DFT results

## AgF₂Na in P6₃/mmc, neutral Ag-site vacancy, supercell size: 32 atoms, reference: pure elements
SevenNet-0 (machine-learned potential) results
formation energy: 0.46 eV

## SrCu2Se2 in P-3m1, neutral Cu vacancy, 45-atom cell, from the pure elements
r2SCAN+SOC results
remark: doubtful: it includes the strain energy of another functional's geometry
formation energy: -0.06 eV

## CaP₄Ru₆ in P6̄m2, neutral Ru-site vacancy (11-fold site), supercell size: 33 atoms, reference: pure elements
r²SCAN results
formation energy: 1.68 eV

## HfS₂Se₂V, neutral S-site vacancy (next to 1 Hf and 2 V) in a sheet, supercell size: 36 atoms, reference: pure elements
r²SCAN results
remark: doubtful: it includes the strain energy of another functional's geometry
formation energy: 1.32 eV

## Ge₂N₈SiZr₃ in Imm2, neutral Si interstitial, supercell size: 28 atoms, reference: pure elements
optB86b-vdW results
remark: doubtful: it includes the strain energy of another functional's geometry
formation energy: -0.90 eV

## Mo₄Nb₃ in R3m, neutral Nb-site vacancy (site 2 of 3), supercell of 28 atoms, under molybdenum-rich conditions
r2SCAN+SOC results
remark: doubtful
formation energy: 3.40 eV

## infinite-layer CaCuO₂, neutral O interstitial, supercell size: 32 atoms, reference: pure elements
r²SCAN results
formation energy: 0.89 eV

## CuSb₂Ti₅ in C2/c, neutral Ti-site vacancy (15-fold site), supercell size: 32 atoms, reference: pure elements
LDA results
remark: doubtful: it includes the strain energy of another functional's geometry
formation energy: 2.24 eV

## CaCu2Zn2 in I4/mmm, neutral Cu vacancy (6-fold site), 30-atom cell, from the pure elements
vdW-DF2 results
remark: doubtful: it includes the strain energy of another functional's geometry
formation energy: -0.32 eV

## Ga₇LaZn₅ in C2, neutral Zn-site vacancy (next to 6 Ga and 4 Zn), supercell size: 26 atoms, reference: pure elements
MACE-MPA-0 (machine-learned potential) results
formation energy: 0.12 eV

## Al₃CuLa₂Zn₄ in P4̄m2, neutral La on the Zn site (site 3 of 3), supercell size: 30 atoms, reference: pure elements
r²SCAN results
formation energy: 1.47 eV

## Cd₅Hg₂Se₇ in P1, neutral Hg-site vacancy (site 1 of 2), supercell size: 28 atoms, reference: pure elements
MS-B86bl results
remark: doubtful: it includes the strain energy of another functional's geometry
formation energy: 2.27 eV

## VRhSb in F-43m, neutral V vacancy, 24-atom cell, from the pure elements
r²SCAN results
remark: doubtful
formation energy: 0.38 eV

## IrSc₄Zn₃ in P4/mmm, neutral Zn-site vacancy (site 1 of 3), supercell size: 32 atoms, reference: pure elements
HSE06 results
remark: doubtful: it includes the strain energy of another functional's geometry
formation energy: 1.55 eV

## PtY₂Zn₅ in P2₁/m, neutral Pt on the Zn site (9-fold site), supercell size: 32 atoms, reference: pure elements
PBEsol results
formation energy: -0.93 eV

## CCr₂Si₂Y₂ in C2/m, neutral Si-site vacancy, supercell size: 28 atoms, reference: pure elements
r²SCAN results
formation energy: 3.36 eV

## HfN₃Sc₂ in P3̄m1, neutral C at an interstitial site, supercell size: 24 atoms, reference: pure elements
WC results
remark: doubtful: it includes the strain energy of another functional's geometry
formation energy: 4.97 eV

## Al₄CrHf in Pmma, neutral Cr-site vacancy, supercell size: 24 atoms, reference: pure elements
r²SCAN results
formation energy: -0.14 eV

## AsGaInN in Pmm2, neutral Ga interstitial, supercell size: 32 atoms, reference: pure elements
optPBE-vdW results
remark: doubtful: it includes the strain energy of another functional's geometry
formation energy: 1.61 eV

## CSb₂Sc₂Y₂ in I4/mmm, neutral Sb on the Y site, supercell size: 35 atoms, reference: pure elements
HSE06 results
remark: doubtful: it includes the strain energy of another functional's geometry
formation energy: 3.32 eV

## TaNb3O10 in P1, neutral O vacancy (site 9 of 10), 28-atom cell, from the pure elements
PBEsol results
remark: doubtful: it relaxed to a cell whose proportions differ from the given one's by over 8%
formation energy: 5.54 eV

## PdSb₄Si₂Ti₈ in C2, neutral Ar at an interstitial site, supercell size: 30 atoms, reference: pure elements
PBEsol results
remark: doubtful: it relaxed to a cell whose proportions differ from the given one's by over 8%
formation energy: 5.06 eV

## As₂K₂Si in Ibam, neutral Ne at an interstitial site, supercell size: 30 atoms, reference: pure elements
PBEsol results
formation energy: 0.51 eV

## Bi₂BrIO₂, neutral Bi on the I site in a sheet, supercell size: 24 atoms, reference: pure elements
LDA results
remark: doubtful: it includes the strain energy of another functional's geometry
formation energy: 3.56 eV